Calculations on a substitutional Ta impurity at the Nb site in barium iron niobate (space group #225) (on 1 of 4 sublattice sites) with N12 (remark: not the ground state) yield a net spin magnetisation per cell of 20 μ_B and a max. atomic spin moment m$_s$ of 3.870 μ_B. Calculations on a (010) slab of In$_2$Ga$_2$N$_3$As (space group #8) (film 5.1 angstroms in thickness) with HSE06 hybrid DFT yield a calculated E$_g$^dir of 1.265 eV. Calculations on PdRh$_3$Ni (space group #8) with SevenNet-l3i5 (machine-learned potential) yield a mean atomic volume of 14 Å³ per atom. Calculations on Sn substituting for Nb in NbAsO5 (space group P4/n) (1 in 4) with r2SCAN meta-GGA (remark: doubtful: the cell's symmetry or starting geometry may have kept it from a lower structure) yield a calculated energy of the lowest unoccupied state relative to the highest occupied state of 0.000 eV. With r²SCAN+rVV10, we obtain for a (010) slab of IrIn$_2$BiO$_8$ (space group #65) (film 10.4 angstroms in thickness) (remark: not the ground state; doubtful: it includes the strain energy of another functional's geometry) a specific surface energy of 0.8 J/m^2. With r2SCAN meta-GGA, we obtain for Zr$_3$IrRhAuZn$_3$ (space group #143) a lattice parameter a of 7.335 Å and a c-axis length of 3.325 Å. With TASK, we obtain for RbHg$_2$InTe$_4$ (space group #23) a calculated widest gap in the density of states around E$_F$ of 2.140 eV and a calculated energy of the lowest unoccupied state relative to the highest occupied state of 2.140 eV. Calculations on a (100) slab of NbNi$_2$Al$_5$ (space group #139) (film 5.9 angstroms in thickness) with r2SCAN meta-GGA yield a specific surface energy of 1.9 J/m^2. With HSE06 hybrid DFT, we obtain for Ti$_5$Zn$_4$Al (space group #123) a DOS within ~0.2 eV of E$_F$ of 0.352 states/eV per atom, an electron spin polarization in an energy window around E$_F$ of 16.42 % and a max. atomic spin moment m$_s$ of 0.883 μ_B. Calculations on YPt$_2$GaSi (space group #129) with DFT (PBEsol) yield a ΔE$_f$ of -1.1 eV atom⁻¹. Calculations on a (100) slab of Rb$_2$CdSnTe$_4$ (space group #121) (film 13.1 angstroms in thickness) with DFT (PBEsol) yield a calculated VBM–CBM gap of 1.1 eV. With MS-B86bl, we obtain for Ti$_3$TaWC$_5$ (space group #160) a DOS within ~0.4 eV of E$_F$ of 0.285 states/eV per atom. Calculations on a (001) slab of K$_2$TlVSe$_4$ (space group #121) (film 11.4 angstroms in thickness) with HSE06 hybrid DFT yield a calculated E$_g$^dir of 1.879 eV. Calculations on neutral As on the Al site (site 1 of 2) in Ga$_2$Al$_2$As$_3$Sb (space group #156) (32-atom simulation cell) with HLE17 yield a calculated energy of the lowest unoccupied state relative to the highest occupied state of 0.000 eV. Calculations on TaNbC (space group #156) with optB86b-vdW (remark: doubtful) yield a mean carrier speed at the Fermi energy of 3.250 10⁵ m/s. With HSE06 hybrid DFT, we obtain for a neutral Au-on-Pd antisite defect (Au(Pd)) (site 2 of 2) in monoclinic palladium gold telluride Pd3AuTe8 (space group #12) (supercell size: 36 atoms) a DOS within ~0.4 eV of E$_F$ of 0.422 states/eV per atom.